MoW5Ru2C2N2 in C2 / LDA (remark: doubtful: it includes the strain energy of another functional's geometry) / mixing energy relative to Mo3RuCN and W3RuCN in the Imm2 structure: -6.117 meV/atom